Calculated properties

- TaW3O8 [Pmmm]: GGA-PBE density of states within about 0.4 eV of the Fermi energy 0.393 states/eV per atom
- MnFe4 [I4/mmm, no. 139]: GGA-PBEsol (remark: doubtful) calculated energy band gap 0.00 eV
- SrPbTi2O6 [I-42m, no. 121], biaxially strained by +1% in the (001) plane: PET-OMAD-S (machine-learned potential) E(ε) − E(0) 1.910 meV atom⁻¹, mean biaxial stress (tension positive) 2.728 GPa
- ordered Sn0.0625Si0.4375Ge0.5 [P-4m2, no. 115], 2 GPa: GGA-PBEsol volume per atom 21.5 Å^3/atom
- wurtzite GaAs [P63mc]: HSE calculated direct gap Eg,dir 1.407 eV [measured: GaAs (F-43m): band gap = 1.5 eV (300 K)]
- CuGaOSe [R3m, no. 160], 3 GPa: MACE-MPA-0 (machine-learned potential) volume per atom 16.4 Å^3/atom
- ordered W0.5Mo0.5SSe [P-6m2, no. 187], -1% uniaxial strain parallel to [1-100]: PBE+D3(BJ) mh* (harmonic average over directions) 0.770 m_e, E(ε) − E(0) 1.323 meV atom⁻¹, uniaxial stress σ (positive in tension) -2.137 GPa
- ordered InP0.5Sb0.5 [P3m1, no. 156], +1% uniaxial strain parallel to [0001]: SevenNet-l3i5 (machine-learned potential) lowest optical-branch frequency at the BZ center (negative for an imaginary mode) 47.95 cm⁻¹